Simulation summary

| compound | symmetry | case | theory | remark | result | expt. |
|---|---|---|---|---|---|---|
| Mg4TeSe3 | P-3m1, trigonal | - | HSE | - | calculated E_g 1.68 eV | - |
| Hf2Si2SbAs | Pmma, orthorhombic | - | r²SCAN | - | B_0 122 GPa | - |
| RuFeMnNb2Si | P2_1/m, monoclinic | - | r²SCAN | - | calculated E_g 0.00 eV | - |
| Al2InScO6 | Pna2_1, orthorhombic | - | r²SCAN | - | shear modulus G 78 GPa; elastic modulus 203 GPa | - |
| TiZr5N4 | Cm, monoclinic | - | r²SCAN | - | B_0 189 GPa | - |
| monoclinic MnLi2O3 | - | - | r²SCAN+U | the magnetic order is undecided | net magnetic moment μ 0.00 μB/atom | - |
| InCuSe2 | Cmmm, orthorhombic | - | r²SCAN+rVV10 | - | ρ 5.48 g/cc; E_compound − E_competing phases 62 meV/atom; cohesive energy E_c 3.52 eV/atom; DOS(E_F) 0.00 per eV per atom | InCuSe2 (I-42d): cohesive energy = 3.239 eV per atom (mass spectrometry); InCuSe2 (chalcopyrite, I-42d): density = 5.77 g/cm³ |
| SnGe4Si3 | P-43m, cubic | - | the study of doping limits (r²SCAN, against HSE06's band edges) | - | p-type doping limit above the VBM -1.55 eV; n-type doping limit (E_CBM − E_F) -0.69 eV | - |
| (10-2)-oriented NbS3 surface | P2_1/m, monoclinic | - | r²SCAN+rVV10 | - | surface energy per unit area 0.42 J m⁻² | - |
| SnO2 | Pbca | - | r²SCAN+rVV10 | - | net magnetic moment μ 0.00 μB/atom | - |
| (001)-oriented In3Zn3As4Te2 surface | P-4m2, tetragonal | - | r²SCAN | on (001), O next to Zn, H to Te | H2O dissociation barrier starting from the gas-phase molecule at the r2SCAN level 0.64 eV; E_a(H2O* dissociation, r2SCAN) 1.32 eV; r2SCAN saddle-point energy for H2O dissociation 0.64 eV; E_FS(H2O dissociation, adjacent fragments, r²SCAN) 0.63 eV | - |
| Ta7Se2S | C2/m | - | r²SCAN+rVV10 | - | net magnetic moment μ 0.00 μB/atom | - |
| (10-12)-oriented Ti2HfAgSe6 surface | P-31m, trigonal | - | r²SCAN | - | surface energy per unit area 0.41 J m⁻² | - |
| Rb2Se | Pnma, orthorhombic | As incorporated on the Se sublattice (AsSe) | the study of a defect (r²SCAN, against HSE06's band edges) | - | ΔH_f of the defect at E_F = E_VBM + E_g/2 in its most favorable growth limit 0.64 eV; acceptor PL peak energy 1.37 eV; classical energy barrier to non-radiative capture at the defect 0.99 eV | - |
| (010)-oriented GaNiLa surface | Pnma, orthorhombic | spin-restricted | r²SCAN | - | vacuum work function 3.22 eV | - |
| (11-20)-oriented Ge4TeSe3 surface | R3m, rhombohedral | - | r²SCAN+rVV10 | - | E_vac − E_CBM (semilocal DFT) 4.26 eV; ionisation potential from a semi-local functional 4.47 eV | - |